Computed values

MACE-MPA-0 (machine-learned potential) predicts that the (100) surface plane of Ba₂Cu₃O₅ (space group Cmmm) (7.9 Å thick film) has a surface energy of 0.55 J/m2.
GGA-PBEsol predicts that the (010) surface plane of CsRbTlBi (space group Imm2) (9.4 Å thick film) has a surface energy of 0.23 J/m2.
GGA-PBEsol predicts that the (101) surface of Mg5Pd (space group P4/mmm) (12.4 Å film) has a surface energy of 0.91 J/m2.
GGA-PBEsol predicts that the (112̄0) surface plane of NiPtBi₂ (space group P3̄m1) (4.3 Å thick film) has a surface energy of 0.62 J/m2.
MACE-MPA-0 (machine-learned potential) predicts that the (112̄0) surface plane of rhombohedral BaBiO₃ (9.3 Å thick film) has a surface energy of 0.53 J/m2.
GGA-PBEsol predicts that the (100) surface plane of SrIrCoB₂ (space group I4̄m2) (7.5 Å thick film) has a surface energy of 2.09 J/m2.
GGA-PBEsol gives the (010) surface plane of Rb₂HOCl (space group P2₁/m) (8.8 Å thick film) a surface energy of 0.22 J/m2.
GGA-PBEsol predicts that the (100) surface plane of HfGeTe (space group P4/nmm) (7.7 Å thick film) has a surface energy of 1.32 J/m2.
SevenNet-l3i5 (machine-learned potential) predicts that the (100) surface plane of Ru₃CoAl₄ (space group I4/mmm) (8.3 Å thick film) has a surface energy of 2.22 J/m2.
r2SCAN+SOC predicts that the (110) surface plane of Ca₅ZnIn₄ (space group P4/mmm) (10.7 Å thick film) (remark: doubtful: it includes the strain energy of another functional's geometry) has a surface energy of 0.69 J/m2.
r²SCAN predicts that the (110) surface plane of Ti₃MoGa₂ (space group P4/mmm) (6.8 Å thick film) has a surface energy of 1.99 J/m2.
r²SCAN gives the (100) surface plane of HfNb₂VC₄ (space group I4/mmm) (11.1 Å thick film) a surface energy of 1.54 J/m2.
GGA-PBEsol predicts that the (101) surface plane of MoPt (space group P4/mmm) (6.8 Å thick film) has a surface energy of 2.51 J/m2.
MACE-MPA-0 (machine-learned potential) gives the (110) surface of Ti3Ru2 (space group P4/mmm) (8.6 Å film) a surface energy of 2.20 J/m2.
MACE-MPA-0 (machine-learned potential) predicts that the (11-20) surface of FeCo4Ni2 (space group R3m) (6.1 Å film) has a surface energy of 2.46 J/m2.
r²SCAN predicts that the (010) surface of Tl2PdHgCl6 (space group C2/m) (10.2 Å film) has a surface energy of 0.21 J/m2.
r²SCAN predicts that the (001) surface of MgTiZn (space group P4/nmm) (10.3 Å film) has a surface energy of 0.73 J/m2.
PET-OMat-S (machine-learned potential) predicts that the (110) surface plane of Hf₄RhIn (space group P4/mmm) (9.1 Å thick film) has a surface energy of 1.58 J/m2.
SevenNet-l3i5 (machine-learned potential) predicts that the (100) surface of CaCo4In6 (space group I-42m) (9.9 Å film) has a surface energy of 0.93 J/m2.
vdW-DF3-opt1 gives the (110) surface plane of MgRhNiIn (space group F4̄3m) (6.6 Å thick film) (remark: doubtful: it includes the strain energy of another functional's geometry) a surface energy of 1.47 J/m2.
OFR2 predicts that the (110) surface plane of Ir₇Rh₃ (space group C2/m) (11.0 Å thick film) (remark: doubtful: it includes the strain energy of another functional's geometry) has a surface energy of 3.12 J/m2.
HSE gives the (100) surface plane of orthorhombic CaGeO₃ perovskite (5.3 Å thick film) a surface energy of 0.87 J/m2.
GGA-PBEsol predicts that the (110) surface plane of TaSi₂C₃ (space group Cmc2₁) (4.9 Å thick film) has a surface energy of 2.44 J/m2.
r2SCAN+rVV10 predicts that the (110) surface plane of ordered Zr₀.₅Ti₀.₅O₂ (space group I4₁md) (7.1 Å thick film) has a surface energy of 1.34 J/m2.
HSE gives the (001) surface plane of Ra₂AuO₃ (space group Immm) (6.7 Å thick film) (remark: doubtful: it includes the strain energy of another functional's geometry) a surface energy of 0.47 J/m2.
HISS gives the (100) surface plane of LaAu₂Ag₂ (space group I4/mmm) (6.0 Å thick film) (remark: doubtful: it includes the strain energy of another functional's geometry) a surface energy of 1.01 J/m2.
r2SCAN+SOC gives the (010) surface plane of alpha-OsP₄ (space group P2₁/c) (4.7 Å thick film) (remark: doubtful: it includes the strain energy of another functional's geometry) a surface energy of 1.55 J/m2.
rev-vdW-DF2 gives the (0001) surface plane of NbRu₃ (space group P6₃/mmc) (4.3 Å thick film) (remark: doubtful: it includes the strain energy of another functional's geometry) a surface energy of 2.56 J/m2.
GGA-PBEsol gives the (110) surface of HfZrAg (space group I4mm) (9.0 Å film) a surface energy of 1.96 J/m2.
vdW-DF3-opt1 gives the (110) surface of TaMo2 (space group P4/mmm) (6.7 Å film) (remark: doubtful: it includes the strain energy of another functional's geometry) a surface energy of 3.24 J/m2.
vdW-DF3-opt2 predicts that the (110) surface of CaSc4Ni5 (space group P4/mmm) (9.0 Å film) (remark: doubtful: it includes the strain energy of another functional's geometry) has a surface energy of 1.37 J/m2.
r²SCAN gives the (100) surface of InGaSSe (space group Pmn21) (3.9 Å film) a surface energy of 0.36 J/m2.